Calculated properties

| Crystal | Space group | System | Method | Remark | Result | experiment |
|---|---|---|---|---|---|---|
| Zn<sub>7</sub>Al (100) | I4/mmm | slab thickness = 9.7 Å | HSE06 hybrid DFT | doubtful: it includes the strain energy of another functional's geometry | γ<sub>surf</sub> 0.94 J m-2 | - |
| CuAl2-type AgIn<sub>2</sub> | - | Ca<sub>In</sub>, on 1 of 16 sublattice sites | r2SCAN meta-GGA | - | average nearest-neighbor distance at the 15-coordinate dopant site 3.432 Å; relative change in volume per atom 0.783 % | - |
| MgNb<sub>2</sub>Rh<sub>3</sub> | P4/mmm | - | DFT (PBEsol) | - | bulk elastic modulus 180 GPa | - |
| Sc<sub>3</sub>ZrN<sub>4</sub> | Cmmm | - | r2SCAN meta-GGA | - | lattice parameter a 6.391 Å; unit cell dimension b 9.030 Å; c 3.196 Å | - |
| Al<sub>2</sub>SiS | I-42d | Zn<sub>Al</sub>, on 1 of 32 sublattice sites | HSE06 hybrid DFT | - | calculated energy of the lowest unoccupied state relative to the highest occupied state 0.753 eV; total spin moment m<sub>s</sub> of the cell 1 μ_B; maximum site-projected spin moment 0.109 μ_B | - |
| W2B3 | Imm2 | (100) surface, 6.1 Å film | N12 | doubtful: it includes the strain energy of another functional's geometry | γ<sub>surf</sub> 3.86 J m-2 | - |
| YSc<sub>3</sub>In<sub>2</sub>N<sub>6</sub> | P-3m1 | Va<sub>In</sub>[0], 36-site supercell | HSE06 hybrid DFT | doubtful: the moment doesn't fit the electron count, so bands are partly filled on this k-mesh | calculated largest energy gap near the Fermi level 1.897 eV; calculated energy of the lowest unoccupied state relative to the highest occupied state 0.000 eV; total spin moment m<sub>s</sub> of the cell 2.5 μ_B; maximum site-projected spin moment 0.383 μ_B | - |
| 1T-HfSe<sub>2</sub> | - | Ga<sub>Hf</sub>, 11.1% Ga-doped | HSE06+D3(BJ) | - | calculated largest energy gap near the Fermi level 0.779 eV; calculated energy of the lowest unoccupied state relative to the highest occupied state 0.000 eV | undoped HfSe2 (P-3m1): band gap 1.1 eV |
| TaNb<sub>6</sub>MoC<sub>4</sub> | P3m1 | Va<sub>Nb</sub>[0] (site 5 of 6), 48-atom cell, chemical potentials of the pure elements | DFT (PBEsol) | - | ΔE<sub>f</sub> 4.96 eV | - |
| TaPtSe<sub>3</sub>Te | Cm | two-dimensional structure, 1 ML | DFT-LDA | doubtful: it includes the strain energy of another functional's geometry | ΔE<sub>f</sub> -0.40 eV per atom | - |
| ZrCo4P2 | P42/mnm | neutral P vacancy, 28-atom cell | DFT (PBEsol) | - | mean density of states in a window of roughly ±0.4 eV centred on E<sub>F</sub> 1.080 states/eV per atom; spin polarisation near the Fermi level -14.00 %; total spin moment m<sub>s</sub> of the cell 8.087 μ_B; maximum site-projected spin moment 0.819 μ_B | - |
| perovskite SrSnO<sub>3</sub> (001) | Pnma | slab thickness = 11.4 Å | HSE12s | doubtful: it includes the strain energy of another functional's geometry | γ<sub>surf</sub> 1.37 J m-2 | - |
| Ba<sub>5</sub>SrO<sub>6</sub> | C2/m | - | PBE0-1/3+SOC | - | calculated bandgap energy 4.85 eV | - |
| ZrSSe | P6<sub>3</sub>mc | - | DD-RSH-CAM | - | calculated largest energy gap near the Fermi level 1.472 eV; calculated energy of the lowest unoccupied state relative to the highest occupied state 1.472 eV | ZrSSe (P-3m1): band gap 1.46 eV (single crystal, n-type, approximate) |
| CaSb2 | Fddd | As substituting for Sb (next to 4 Ca and 8 Sb), 1 in 16 | HSE12s | doubtful | mean density of states in a window of roughly ±0.4 eV centred on E<sub>F</sub> 0.241 states/eV per atom | - |
| In<sub>4</sub>GaP<sub>4</sub>As (100) | Imm2 | slab thickness = 6.2 Å | PET-OMAD-S (machine-learned potential) | - | γ<sub>surf</sub> 0.71 J m-2 | - |
| BaSc<sub>2</sub>As<sub>2</sub> | I4/mmm | - | vdW-DF3-opt1 | - | calculated bandgap energy 0.00 eV | - |
| MoIr<sub>2</sub>Al (110) | P4/mmm | slab thickness = 4.0 Å | DFT (PBEsol) | - | γ<sub>surf</sub> 2.96 J m-2 | - |
| NbPdGa (110) | I4mm | slab thickness = 8.2 Å | r2SCAN meta-GGA | - | γ<sub>surf</sub> 1.83 J m-2 | - |
| Pd<sub>4</sub>Au<sub>4</sub>Ag (100) | I4/mmm | slab thickness = 16.9 Å | DFT (PBEsol) | - | E<sub>vac</sub> − E<sub>F</sub> 5.13 eV | - |
| oP10-CrB<sub>4</sub> (001) | - | slab thickness = 7.1 Å | r2SCAN+rVV10 | - | calculated bandgap energy 0.00 eV | - |
| Cu2ZnAl2 | Pmmn | - | r2SCAN meta-GGA | - | lattice parameter a 4.083 Å; unit cell dimension b 4.086 Å; c 8.619 Å; calculated density 5.691 g cm⁻³; mean nearest-neighbour (NN) spacing 2.472 Å; minimum interatomic distance 2.460 Å | - |
| HfVS<sub>2</sub>Te<sub>2</sub> | P2/m | two-dimensional structure, 1 ML | rev-vdW-DF2 | - | magnetic moment per atom 0.20 μB per atom | - |
| Cu<sub>6</sub>Zn<sub>5</sub>Ge | P2/m | - | DFT-LDA | - | mean density of states in a window of roughly ±0.4 eV centred on E<sub>F</sub> 0.264 states/eV per atom | - |